Simulation summary

ZnCr2VO6 (space group P1) was studied in r²SCAN+U, where its hole mass 8° off the c-axis equals 2.3 m0, its effective mass of holes at 5° to the ac-plane normal equals 13 m0 and its hole effective mass along a direction 28° from [101] equals 29 m0.

NbVO4 (space group C2/c) was studied in r²SCAN+U, where its hole effective mass at 7 degrees from the direction perpendicular to the bc plane equals 5.2 m0, its hole effective mass along the b axis equals 6.1 m0 and its hole mass 7° off the c-axis equals 7.4 m0.

KCuIF (space group P3m1) was studied in r²SCAN+rVV10, where its in-plane (ab) hole effective mass equals 0.76 m0.

La2AgScSe5 (space group Cmc2_1) was studied in r²SCAN+rVV10, where its m*_h,a equals 0.25 m0, its hole effective mass along the c axis equals 0.70 m0 and its hole effective mass along the b axis equals 1.9 m0.

Within r²SCAN+rVV10, Fr2CrS2 (space group Ibam) is found to have a hole effective mass along the c axis of 4.0 m0, a m*_h,a of 7.8 m0 and a hole effective mass along the b axis of 33 m0.

Within r²SCAN+rVV10, SrCaS2 (space group R-3m) is found to have an in-plane (ab) hole effective mass of 0.91 m0 and a hole effective mass along the c axis of 0.92 m0.

zinc aluminum selenide (ZnAl2Se4) (space group Pm) was studied in r²SCAN+rVV10, where its hole effective mass along the b axis equals 0.35 m0, its m* of holes at 4° from the a-axis equals 4.2 m0 and its m_h at 4° to the (001) plane normal equals 8.2 m0.

Within r²SCAN+rVV10, thallium calcium bromide (TlCaBr3) (space group Cmcm) is found to have a m*_h,a of 2.0 m0, a hole effective mass along the b axis of 2.6 m0 and a hole effective mass along the c axis of 3.0 m0.

C12H9Cl2N5OZn2 (space group C2/c) was studied in r²SCAN+rVV10, where its hole effective mass along the c axis equals 2.1 m0 and its hole effective mass along the b axis equals 30 m0.

Na3VSiO4(BO3) (space group P2_1/m) was studied in r²SCAN+U, where its hole effective mass along the b axis equals 6.8 m0.

Within r²SCAN+U, Li4Fe2WTeO12 (space group P1) is found to have a hole effective mass along a direction 6° from [1−10] of 1.3 m0, a hole effective mass along a direction 5° from [110] of 10 m0 and a m_h at 4° to the (001) plane normal of 37 m0.

Rb2PuBr4Cl2 (space group C2/m) was studied in r²SCAN+rVV10, where its hole effective mass along the c axis equals 2.3 m0.